Simulation summary

Compound	Symmetry	System	Functional	Result
Sc6Sn2Si	P-62m	(10-10) surface, 13.3 Å film	r2SCAN+SOC	electronic density of states near the Fermi level (within about 0.2 eV) 1.342 states/eV per atom
Al3 Cu2 Ta3(11-20) surface	P3m1	thickness t = 10.9 Å	HSE06	electronic density of states near the Fermi level (within about 0.2 eV) 0.358 states/eV per atom
Pt3CuAl2	P4/mmm	(110) surface, 8.0 Å film	r2SCAN	electronic density of states near the Fermi level (within about 0.2 eV) 0.374 states/eV per atom
Fe1 Pt2(001) surface	I4/mmm	thickness t = 11.3 Å	HSE06	electronic density of states near the Fermi level (within about 0.2 eV) 0.411 states/eV per atom; spin polarization near the Fermi level -30.31 %; max. atomic spin moment ms 3.531 μB